Q: What does our DFT code (r2SCAN, Freysoldt) give for fourfold vacancy beside La in HfO2 at Δμ(O) = −4.5 eV?
A: The thermal ionisation energy of the first trapped electron is 1.83 eV and the defect correlation energy U is 0.667 eV.

Q: What does a calculation of Eu²⁺'s light (r2SCAN+U ΔSCF and a learned potential's force constants) give for KBr (potassium bromide) in P63/mmc?
A: The full width at half maximum of Eu2+ emission (300 K) is 157 meV.

Task: estimate the r2SCAN+rVV10 result for Nb3SCl7 in P3m1.
Answer: volume 22.1 Å3/atom

Task: estimate the r2SCAN+rVV10 result for CsSnI3 in Cmcm.
Answer: ΔEf -1.06 eV per atom

Q: What does r²SCAN give for K3ScV2O8 in P-3m1?
A: The crystallographic density Dx is 3.06 g/cm3, the energy above the convex hull of competing phases is -32 meV per atom and the atomization energy per atom is 5.55 eV per atom.

Task: estimate the VASP (PBEsol with hybrid band edges) result for Si:B ([B] = 10^17.5 cm⁻³) grown at 720 °C.
Answer: log₁₀ of the hole density in cm⁻³ 17.47, base-10 logarithm of the equilibrium solubility in cm⁻³ 18.83 and supersaturation of the dopant -0.395 eV

Q: What does r²SCAN give for ZnGe4AsF in Pmma?
A: The magnetic moment per atom is 0.00 μ_B/atom.

Q: What does PET-MAD give for the YIrSn (11-21) surface in P-62m?
A: The MLIP molecular adsorption energy of CH4 (MLIP-relaxed structures) is -0.36 eV and the E_ads(dissociated CH4, adjacent fragments, MLIP//MLIP) is -0.35 eV.